Simulation summary

At the r2SCAN with semicore states level, an In atom (bonded to 6 O at 2.06 to 2.24 Å) in a-InGaZnO₄ at a low density of 5.24 g/cm³ (defect-free, quenched sample 6) (remark: such values missed their lab check, which had only other elements; a learned potential made the glass) shows a ¹¹⁵In C_Q of -76 MHz. At the optB88-vdW//rev-vdW-DF2 level, Ta5B6 (Cmmm) (remark: not checked against measurements) shows an enthalpy of formation at 298 K (harmonic approximation) of -0.746 eV/atom. According to HSE06 hybrid DFT, a gold atom occupying a titanium lattice site in rutile (TiO₂) (remark: a further charge may be stable) has a highest stable charge state of 1 e and a minimum stable charge state of -3 e. At the RPBE-D3//r2SCAN+rVV10 level, acetic acid adsorbed on Si(111), with one H on each top Si atom (coverage 0.87 per nm², intact) (remark: not checked against measurements; at best metastable, as a reacted form is lower in r2SCAN+rVV10) shows an adsorption energy E_ads (negative = exothermic) of -0.20 eV. At the DFT-LDA level, GaN (wurtzite), Lu content 33.3% of cation sites ((0001) film at -3% biaxial strain, one quasi-random Ga32Lu16N48 cell) (remark: not checked against measurements) shows an ε⊥(0) relative to c at fixed strain of 10.40 and a static dielectric constant along c at fixed strain of 11.85. At the B2GP-PLYP-D3(BJ)//ωB97X-D3(BJ) level, the gas-phase dissociative ionization e⁻ + HOCl → OH⁺ + Cl + 2 e⁻ (remark: not checked against measurements) shows a reaction threshold energy from thermochemistry at 0 K of 15.13 eV. According to r2SCAN+rVV10, wurtzite GaN with Li on 4.17% of the cation sites and Zr on 8.33% of the cation sites (stress-free, one quasi-random Ga42Zr4Li2N48 cell) has a mean Z*⊥(Ga), perpendicular to c of 2.67 e, a mean transverse (Born) effective charge Z*T of Ga for displacement and polarization along c of 2.79 e, a mean Z*⊥(Zr), perpendicular to c of 3.86 e, a mean transverse (Born) effective charge Z*T of Zr for displacement and polarization along c of 4.31 e, a mean Z*⊥(Li), perpendicular to c of 0.94 e and a mean transverse (Born) effective charge Z*T of Li for displacement and polarization along c of 1.00 e. At the transition-state theory on r2SCAN+rVV10 level, the reaction [C5H4N]* + MoO2Cl2 → Cl* + [C5H4N]MoO2Cl* at a full inhibitor layer of pyridine (bound by pyridine → C5H4N* + ½ H2; 4.5 per nm²), less one molecule per cell, on bare TiN(100) (1.78 nm² cell, gas at 10 Pa) (remark: not checked against measurements; from a constrained structure, not a true saddle; the adsorbed precursor is ionized, so this holds only at about one per cell; the top may be a constrained point on the way into the layer; with estimated vibrations) shows a log10 of the frequency factor for reaction of the adsorbed molecule in s⁻¹ at 400 °C of 10.5 and a log10 of the surface reaction rate constant relative to the adsorbed state, k in s⁻¹, T = 400 °C of 6.9.